First-principles data

Zr3Au2Zn4 (001) surface in C2/m, #12, t_film = 7.0 Å by HSE06 hybrid DFT (remark: doubtful: it includes the strain energy of another functional's geometry) -> surface energy 1.41 J/m2
ZrCoSi in Pnma, (001) surface, 14.1 Å film by SG4 (remark: doubtful: it includes the strain energy of another functional's geometry) -> surface energy 2.86 J/m2
TaTcIrAl (110) surface in F-43m, #216, t_film = 13.1 Å by DFT-LDA (remark: doubtful: it includes the strain energy of another functional's geometry) -> surface energy 2.99 J/m2
Nb11Mo (010) surface in Cmmm, #65, t_film = 20.8 Å by HSE06 hybrid DFT (remark: doubtful: it includes the strain energy of another functional's geometry) -> surface energy 2.31 J/m2